Calculated properties

Crystal; Symmetry; Theory; Result
BiAs2Te3; P-3m1; rev-vdW-DF2; volume 29.2 A^3/atom
trigonal Hf4Si2CN; P-3m1, no. 164; r2SCAN+D3(BJ)-ATM; density of states within about 0.2 eV of the Fermi energy 0.328 states/eV per atom